Computed values

trigonal Pd2MgCaGe2 (space group P-3m1) was studied in r²SCAN, where its interband ε2 at 3 eV equals 5.6 and its interband ε2 at 5 eV equals 6.7.
Within r2SCAN+rVV10, tetragonal InHgCl (space group I4/mmm) is found to have an interband ε2 at 0.5 eV of 0.95, an interband ε2 at 0.75 eV of 0.29, an interband ε2 at 1 eV of 0.13, an interband ε2 at 1.25 eV of 0.13, an interband ε2 at 1.5 eV of 0.76 and an interband ε2 at 2 eV of 5.5.
MgAu6Ge2 (space group C2/m) was studied in r²SCAN, where its interband ε2 at 3 eV equals 12 and its interband ε2 at 5 eV equals 5.2.
Within r²SCAN, tetragonal Cu4Pt (space group I4/m) is found to have an interband ε2 at 3 eV of 10 and an interband ε2 at 5 eV of 4.6.